Simulation summary

r2SCAN meta-GGA predicts that BaNaB5O9 in P21/c has a barium 5p occupation number per atom of 5.9, a centre of gravity of the occupied Ba 5p states with respect to the top of the valence band of -9.98 eV, a boron 2p occupation number per atom of 1.1, a centre of gravity of the occupied B 2p states with respect to the top of the valence band of -4.98 eV, an oxygen 2p occupation number per atom of 5.0 and a centre of gravity of the occupied O 2p states with respect to the top of the valence band of -2.89 eV.
r2SCAN meta-GGA predicts that TiCuY2S5 in Cmc21 has an yttrium 4d occupation number per atom of 1.8, a copper 3d occupation number per atom of 9.6, a centre of gravity of the occupied Cu 3d states with respect to the top of the valence band of -2.90 eV, a titanium 3d occupation number per atom of 2.7, a centre of gravity of the occupied Ti 3d states with respect to the top of the valence band of -2.67 eV and a sulfur 3p occupation number per atom of 4.8.